Computed values

crystal	space group	case	method	result
Ti3CrCo4Si4	Pmc21	-	r2SCAN	shear modulus μ 113 GPa; Young's modulus E 281 GPa
PdSi₆	Cmcm	-	r2SCAN	ΔH_f 0.06 eV/atom
NaLiHgO2	P4/nmm	-	r2SCAN	bulk modulus B_0 42 GPa
Os₂Fe₂LaSr₂NaO₁₂	P4/mmm	-	r2SCAN+U	ΔH_f -2.20 eV/atom
Zr₃P₆O₁₇F₈	P2₁/m	-	r2SCAN+rVV10	cell volume per atom 13.5 A^3/atom
V3Co2NiSi3	Amm2	(122) surface	r2SCAN	surface formation energy 2.43 J/m2
cesium telluride (Cs₂Te)	Fm3̄m	(111) face	r2SCAN+rVV10	surface formation energy 0.17 J/m2
Cd₃Pr	Fm3̄m	-	PBEsol	cell volume per atom 23.3 A^3/atom